Formula & Space group & Case & Functional & Volume [Å^3/atom] \\
\hline
alpha-ThSi2-type LaSi$_2$ & - & - & PET-OMat-S (machine-learned potential) & 21.7 \\
Pd$_6$Cd intermetallic & No. 148 & - & DFT-PBEsol & 15.2 \\
Sr$_2$Ca$_2$Bi$_2$Se (strontium calcium bismuth selenide) & No. 139 & at 4 GPa & DFT-PBEsol & 31.7 \\
AuAgBr$_5$ (gold silver bromide) & No. 12 & (100) in-plane biaxial strain of +0.8% & rev-vdW-DF2 & 31.9 \\
Ag2CdSnSSe3 & Amm2 & - & MACE-MPA-0 (machine-learned potential) & 28.2 \\
LaAg2Ga2 & I4/mmm & - & DFT-PBEsol & 20.4 \\
TiTa$_7$ intermetallic & No. 123 & +1% uniaxial strain parallel to [001] & DFT-PBEsol & 17.6 \\
In$_9$SnBi$_2$ intermetallic & No. 123 & (001) in-plane biaxial strain of -0.5% & DFT-PBEsol & 26.7 \\